DFT results

Crystal  Space group  Case  Theory  Remark  Result
Sc4C3  I-43d, cubic  Mn-for-Sc substitution (Mn_Sc), 1 of 16 replaced  r2SCAN+rVV10  -  total spin moment per cell 4 μB; maximum local spin moment 3.116 μB
A15 Cr3Si  -  Cu-for-Cr substitution (Cu_Cr), 1 of 24 replaced  HSE06  -  DOS within ~0.4 eV of E_F 0.495 states/eV per atom
MgHfZrZn  P4mm, tetragonal  (110) facet, thickness t = 4.4 Å  HSE06  doubtful: it includes the strain energy of another functional's geometry  surface energy 1.4 J m⁻²
DyAgPb  P6_3mc, hexagonal  -  HSE12s  -  computed band-gap energy 0.0 eV